Simulation summary

formula; space group; theory; result
CaMgCu; P21/c; r2SCAN meta-GGA; "electric field gradient V_zz at Ca -1.78 ×10²¹ V/m²; η_Q(Ca) 0.83; absolute value of the nuclear quadrupole coupling constant of calcium 1.75 MHz; highest ν_NQR(Ca) 0.348 MHz; electric field gradient V_zz at Mg 1.02 ×10²¹ V/m²; η_Q(Mg) 0.81"
CaMgSb2; Pnma; r²SCAN+rVV10; "number of electrons in occupied 5s states per Sb atom 1.8; Sb 5s-band center vs. E_F (occupied states) -9.31 eV; number of electrons in occupied 5p states per Sb atom 4.3; Sb 5p-band center vs. E_F (occupied states) -2.60 eV"